{"formula": "BaCl2", "sg": "P-62m", "case": "(10-10) face, 13.8 Å thin film", "xc": "PBE0@PBE", "calculated energy band gap [eV]": 6.85}
{"formula": "Mg5ZnO6", "case": "(100) film, about 13 Å thick", "xc": "HSE06@PBE", "calculated minimum direct energy gap [eV]": 5.098}
{"formula": "LaPd2Zn", "sg": "P63/mmc", "case": "(10-10) surface, 11.4 Å film", "xc": "PBE", "work function [eV]": 3.18}
{"formula": "SnSi2Ge3", "sg": "P3m1", "case": "neutral Ge(Si) defect (site 2 of 2), 24-atom supercell", "xc": "PBEsol", "density of electronic states g(E) within roughly 0.4 eV on either side of the Fermi level [states/eV per atom]": 0.091}
{"formula": "L12 ZrIr3", "case": "(111) face, 6.9 Å thin film", "xc": "PBE", "mean distance to the closest neighbouring atom [angstrom]": 2.751, "film thickness (nucleus to nucleus) [angstrom]": 4.572, "minimum interatomic distance [angstrom]": 2.737}
{"formula": "LaGa2", "sg": "Cmmm", "case": "neutral O(i) defect, 24-atom supercell at -2.4% (11-20) epitaxial strain", "xc": "PBEsol", "density of electronic states g(E) within roughly 0.4 eV on either side of the Fermi level [states/eV per atom]": 0.510}
{"formula": "Hf3ZrSe8", "sg": "P2/m", "case": "Bi(Se) defect (site 3 of 4), 1 out of 16", "xc": "PBE+D3(BJ)", "unit-cell parameter a [angstrom]": 6.427, "unit cell dimension b [angstrom]": 3.686, "lattice parameter c [angstrom]": 12.39, "average of the 3 shortest interatomic distances from the doping site [angstrom]": 3.055, "volumetric strain based on volume per atom [%]": 0.621}
{"formula": "PbMgSeTe", "sg": "R3m", "case": "neutral Te vacancy, 28-atom cell", "xc": "HSE06@PBE", "calculated E_LUMO − E_HOMO [eV]": 0.776}
{"formula": "Mg3ZnO4", "sg": "C2/m", "xc": "MACE-MPA-0 (machine-learned potential)", "cell volume per atom [Å^3/atom]": 9.8}
{"formula": "ScAlN2", "case": "film, in (11-20) orientation,, roughly 8 Å in thickness, corresponding to a {110} face of the cubic parent", "xc": "HSE06", "calculated energy band gap [eV]": 1.74}
{"formula": "RhCuAl2", "sg": "C2/m", "xc": "PBEsol", "remark": "without LO-TO splitting", "ω_max(Γ) [cm⁻¹]": 375}
{"formula": "CoTe", "sg": "P63/mmc", "case": "Fe(Co) defect, 6.25% Fe doping", "xc": "LDA", "remark": "doubtful: the average over energy may be far from the value at the Fermi level itself, and can even change the other way", "density of electronic states g(E) within roughly 0.4 eV on either side of the Fermi level [states/eV per atom]": 0.871}